[PBE+U] Na2CrNiO4 (space group #74): formation energy from the elements = -1.8 eV/atom
[DFT-PBE] NbTi3O8 (space group C222): formation energy from the elements = -2.9 eV/atom
[PBE+U] Li2AgMnO3 (space group P42/mnm): formation energy from the elements = -1.6 eV/atom
[DFT-PBE] HfZr2GeO8 (space group #8): formation energy from the elements = -2.9 eV/atom
[DFT-PBE] ScCuS2 (space group #156): formation energy from the elements = -1.3 eV/atom
[r2SCAN+D3(BJ)] Zn2AsI (space group P3m1) (remark: doubtful: it includes the strain energy of another functional's geometry): formation energy from the elements = -0.4 eV/atom
[DFT-PBEsol] SiSn (space group P63/mmc): formation energy from the elements = 0.3 eV/atom
[DFT (LDA)] Al4PAs2Sb (space group Pmm2) (remark: doubtful: it includes the strain energy of another functional's geometry): formation energy from the elements = -0.4 eV/atom